First-principles data

When the point defect As_Se (site 2 of 3) in MgSn4Se5 (space group C2/m, no. 12) (substitution level 1/15) is calculated with r²SCAN (remark: doubtful: the cells may differ in a second way, such as a distortion that only some of them made, so their differences needn't come from the stated change), the cell length c is 17.44 Å, the mean dopant–neighbour distance over the 6 closest atoms is 2.886 Å and the relative change in mean atomic volume is -0.880 %. We ran DFT-LDA on the Sc2SiS (11-20) surface (space group R-3m, no. 166) (d_slab = 5.5 Å) (remark: doubtful: it includes the strain energy of another functional's geometry) and found that its γ_surf is 1.7 J m-2. When the point defect La_Sr (13-fold site) in BaSr3Zn2 (space group P4mm, no. 99) (substitution level 1/12) is calculated with MS-B86bl (remark: doubtful: it includes the strain energy of another functional's geometry), the energy of substitution is 0.0 eV. When Ca2MgS3 (space group Immm, no. 71) is calculated with GGA-PBEsol, the mean atomic volume is 21 Å^3/atom. We ran SevenNet-l3i5 (machine-learned potential) on Mn substituting for Ti (next to 5 C and 1 N) in TiNbCN (space group C2/m) (1 in 12) and found that its energy of substitution is 3.0 eV. When the point defect Zr_Mg^{0} in MgZrPdZn (space group F-43m, no. 216) (supercell of 32 atoms) is calculated with r2SCAN+SOC (remark: doubtful: the average over energy may be far from the value at the Fermi level itself, and can even change the other way), the density of electronic states g(E) within roughly 0.4 eV on either side of the Fermi level is 0.454 states/eV per atom. We ran GGA-PBEsol on the point defect Rh_In in wolframite-type InVO4 (space group P2/c, no. 13) (substitution level 1/4) and found that its energy of substitution is 2.6 eV. We ran r²SCAN on Lu2Sc2InN5 (space group C2) (remark: doubtful) and found that its electron effective mass m* is 0.39 m_0. When the CaNi4Sn6 (001) surface (space group I-42m, no. 121) (d_slab = 4.7 Å) is calculated with GGA-PBEsol, the γ_surf is 0.9 J m-2. We ran PET-OMat-S (machine-learned potential) on Li2CaBr4 (space group C2/m) and found that its polycrystalline shear modulus in the Voigt-Reuss-Hill approximation is 7.63 GPa, its Young's modulus E in the Hill approximation is 19.73 GPa, its Poisson's ratio νH in the Hill approximation is 0.294, its longitudinal sound velocity vl (polycrystalline) is 2.979 km s⁻¹, its vt (polycrystal) is 1.611 km s⁻¹ and its Debye temperature derived from elastic moduli is 171.9 K. When the Ca3PtAl3Sn2 (10-10) surface (space group P-62m, no. 189) (d_slab = 6.3 Å) is calculated with r²SCAN, the γ_surf is 0.9 J m-2. We ran AM05 on Ru3CuAl8 (space group Immm, no. 71) (remark: doubtful: it includes the strain energy of another functional's geometry) and found that its formation energy is -0.5 eV per atom. We ran MVS on the point defect Au_Ag (13-fold site) in BaMg2Ag4Zn (space group R-3m, no. 166) (substitution level 1/16) and found that its density of electronic states g(E) within roughly 0.4 eV on either side of the Fermi level is 0.429 states/eV per atom. We ran r²SCAN on the Pd4Ag3Ga (100) surface (space group I4/mmm, no. 139) (d_slab = 8.3 Å) and found that its workfunction is 4.5 eV. We ran HSE on Sr2CaGa2Ge2 (space group Immm, no. 71) (remark: doubtful: it includes the strain energy of another functional's geometry) and found that its formation energy is -0.6 eV per atom. We ran GGA-PBEsol on the point defect Va_Mn^{0} (site 2 of 2) in Mn2FeTaO6 (space group R3, no. 146) (supercell of 40 atoms) and found that its total spin moment ms of the cell is 23 μ_B and its maximum local spin moment is 4.030 μ_B. We ran HISS on the (100) surface of TiCoSn (space group Pnma) (12.4 Å film) and found that its density of electronic states g(E) within roughly 0.2 eV on either side of the Fermi level is 0.254 states/eV per atom. We ran TM on the Fe3Sn (111) surface (space group Pm-3m, no. 221) (d_slab = 4.3 Å) (remark: doubtful: it includes the strain energy of another functional's geometry) and found that its γ_surf is 1.7 J m-2. When the (010) surface of TiTaO4 (space group P21/c) (9.4 Å film) is calculated with r2SCAN+rVV10, the electron affinity is 4.1 eV. When In2GaAl2Sb5 (space group I-4m2, no. 119) is calculated with PET-OMAD-S+D3(BJ) (machine-learned potential), the K0 is 51 GPa. We ran HSE on YTiSi2O7 (space group C2) and found that its calculated largest energy gap near the Fermi level is 3.264 eV, its calculated energy gap between occupied and unoccupied states is 3.264 eV and its maximum local spin moment is 0.783 μ_B. We ran HISS on the AgSnSb (110) surface (space group F-43m, no. 216) (d_slab = 11.9 Å) (remark: doubtful: it includes the strain energy of another functional's geometry) and found that its γ_surf is 0.4 J m-2. We ran DFT-LDA on the (100) surface of V3Co7 (space group C2/m) (18.6 Å film) (remark: doubtful: the cells may be in different spin or electronic states, so their differences needn't come from the stated change) and found that its workfunction is 4.4 eV. When a (11-20) surface slab of SrAgCu (around 11 angstroms thick, outermost silver swapped out for gold) is calculated with HISS, the workfunction is 3.1 eV.